{"formula": "Ru4IrCoSi2", "sg": "P-4m2", "xc": "HSE06", "net magnetization [μB per atom]": 0.80}
{"formula": "Ti5V", "sg": "Amm2", "xc": "vdW-DF-C09", "density of electronic states g(E) within roughly 0.2 eV on either side of the Fermi level [states/eV per atom]": 1.268}
{"formula": "Pb3SSe2", "sg": "P-3m1", "case": "biaxial ε∥ = +1.5%, (0001) plane", "xc": "PET-MAD-S 1.6 (machine-learned potential)", "strain energy Es [meV/atom]": 2.397, "mean biaxial stress (tension positive) [GPa]": 0.896}
{"formula": "ε-Ag3Sn", "sg": "Pmmn", "case": "+4.5% shear strain between [010] and [001]", "xc": "r2SCAN+D3(BJ)-ATM", "theoretical band gap [eV]": 0.00, "measured": "unstrained Ag3Sn (Pmmn): band gap = 0 eV (a metal, no gap)"}
{"formula": "LaInS2", "sg": "R-3m", "xc": "SCAN+rVV10", "ΔEf [eV atom⁻¹]": -1.66}
{"formula": "La2YNi9", "sg": "R-3m", "xc": "r2SCAN", "atomic volume [Å³ per atom]": 14.7}
{"formula": "InGa3Al2N6", "sg": "C222", "case": "biaxial ε∥ = -2%, (001) plane", "xc": "evGW0@PBEsol", "theoretical band gap [eV]": 3.06}
{"formula": "MoWSi4", "sg": "P4/nmm", "xc": "HSE06", "remark": "doubtful: it includes the strain energy of another functional's geometry", "ΔEf [eV atom⁻¹]": -0.46}
{"formula": "Cs2MoOCl5", "sg": "I4mm", "xc": "HSE06", "largest single-site spin moment (m_max) [μB]": 0.895}
{"formula": "Rb3TaTe4", "sg": "I-43m", "case": "biaxial ε∥ = +3.6%, (001) plane", "xc": "MS1", "conduction-band effective mass [m₀]": 0.90}
{"formula": "WPd12", "sg": "Im-3", "xc": "PBEsol", "compression modulus [GPa]": 193}
{"formula": "BaNbP2", "sg": "R-3m", "xc": "PBEsol", "atomic volume [Å³ per atom]": 21.6}
{"formula": "rhombohedral samarium oxide fluoride", "xc": "SevenNet-0 (machine-learned potential)", "atomic volume [Å³ per atom]": 14.5}
{"formula": "ScInGe", "sg": "Cmcm", "xc": "HSE06", "theoretical band gap [eV]": 0.00}
{"formula": "NiAg4Al5", "sg": "P3m1", "case": "-3% biaxial strain in the (0001) plane", "xc": "r2SCAN", "density of electronic states g(E) within roughly 0.2 eV on either side of the Fermi level [states/eV per atom]": 0.347, "strain energy Es [meV/atom]": 17.42, "mean biaxial stress (tension positive) [GPa]": -6.313}
{"formula": "Co3PdPt2", "sg": "Amm2", "xc": "HSE06", "theoretical band gap [eV]": 0.00}